DFT results

With LDA, we obtain for AlNbCo6 (P4/mmm) a net magnetic moment μ of 0.1 Bohr magnetons per atom.
Calculations on CrN3NbTi (P-3m1) (uniaxial strain ε = +2.4% along [0001]) with PBEsol (remark: doubtful) yield an E(ε) − E(0) of 4.254 meV atom⁻¹.
Calculations on Hf2O8SiTi (I-4m2) (uniaxial [110] strain of +2.4%, laterally clamped) with PBEsol yield an E(ε) − E(0) of 5.619 meV atom⁻¹ and a tension-positive uniaxial stress of 6.504 GPa.
Calculations on Ag14Co2O9 (P-3) with PBE+U yield a maximum local spin moment of 2.630 Bohr magnetons.